Calculated properties

According to r²SCAN+D3(BJ), C$_{6}$H$_{11}$NO$_{2}$ (Pna2$_{1}$) (under 4 GPa pressure) has a computed minimum direct energy gap of 5.144 eV.

At the WC level, YSc2InN (P4/mmm) shows an average DOS within approximately ±0.2 eV of the Fermi level of 0.480 states/eV per atom.

According to DFT-PBEsol, rutile TiO2 (P42/mnm) has a computed band gap of 1.83 eV. Experimentally, TiO2 (P42/mnm) has a band gap of 3.0 eV (rutile).

According to AK13, Ag2ZnSnS4 (I-42m) has an E$_{onset}$ (α = 10 μm⁻¹) of 2.541 eV, a reflectivity R(λ = 589 nm) of 20.16 %, an index of refraction at 589 nm of 2.587, an extinction coefficient k at 589 nm of 0.307, an index of refraction at 193 nm of 2.154 and an extinction coefficient k at 193 nm of 1.436.